Calculated properties

formula & space group & method & stiffness coefficient c11 [GPa] & stiffness coefficient c12 [GPa] & stiffness coefficient c13 [GPa] & stiffness coefficient c22 [GPa] & stiffness coefficient c23 [GPa] & stiffness coefficient c33 [GPa] \\
\hline
inverse spinel nickel aluminum oxide & Imma & r²SCAN+U & 385 & 106 & 174 & 412 & 159 & 361 \\